Simulation summary

Task: estimate the anisotropic Eliashberg theory in r²SCAN result for Ca3BC17 [Amm2] (spin-orbit: if heavy).
Answer: r2SCAN superconducting critical temperature from the anisotropic Eliashberg equations with any spin–orbit coupling (SOC) correction applied 14.4 K

Q: What does r²SCAN give for MgSrNa [Imma]?
A: The magnetization M is 0.00 μB per atom.

Q: What does HSE give for Mg2NaK3Ge2O8 [Pca21]?
A: The computed band gap is 5.46 eV.

Task: estimate the HSE06, on the structure from r²SCAN, of the electrons alone, at long wavelengths result for CsZnF3 [P63/mmc].
Answer: birefringence Δn calculated with HSE06 0.001 and HSE06 refractive index 1.566

Task: estimate the r²SCAN's bands fitted to HSE06's (with spin-orbit coupling) result for CdMgSb4 [F222] (temperature: 600, bands: hse06, carriers: electrons, doping: 19).
Answer: electronic band gap used (HSE06 hybrid functional, spin-orbit effects included) 0.94 eV

Q: What does anisotropic Eliashberg theory in r²SCAN give for ZnTi6N4 [Cmcm]?
A: The anisotropic Eliashberg Tc (r2SCAN) is 0.7 K.

Q: What does r²SCAN+rVV10 give for Au6Cs2Br(0001) [P-3]?
A: The surface energy is 0.43 J/m^2.

Q: What does r²SCAN give for Al10NiMgTl2F36(110) [P-1]?
A: The surface energy is 0.90 J/m^2.

Task: estimate the r²SCAN+rVV10 result for VCu2CsTe4 [C2] (temperature: 300).
Answer: largest eigenvalue of κ_lat (r2SCAN, phonon BTE, T = 300 K) 1.01 W/m-K, average LTC at 300 K excluding isotope scattering, from r2SCAN Boltzmann transport calculations 0.68 W/m-K, Γ_4ph/Γ_total of heat-carrying phonons at 300 K (r2SCAN, BTE) 14.7 %, phonon mean free path at which the normalized cumulative κL reaches 0.5 (BTE with r2SCAN, T = 300 K) 13.4 nm, lattice contribution to the thermal conductivity along a at 300 K (Boltzmann transport, r2SCAN functional) 0.39 W/m-K and lattice contribution to the thermal conductivity along b at 300 K (Boltzmann transport, r2SCAN meta-GGA) 1.01 W/m-K

Task: estimate the r²SCAN result for NiNb4Zr4 [I4/mmm].
Answer: density ρ 7.63 g/cm^3, signed distance to the hull of all other phases (positive above) 74 meV/atom, cohesive energy 5.93 eV/atom and DOS at the Fermi level 1.28 per eV per atom

Q: What does r²SCAN give for W3N [R-3c]?
A: The density ρ is 17.77 g/cm^3, the signed distance to the hull of all other phases (positive above) is 206 meV/atom, the cohesive energy is 7.21 eV/atom and the DOS at the Fermi level is 0.53 per eV per atom.

Q: What does r²SCAN with the coupling to phonons give for Sn2PbSr [R-3m]?
A: The Sommerfeld constant γ from r2SCAN is 7.49 mJ/(mol K²).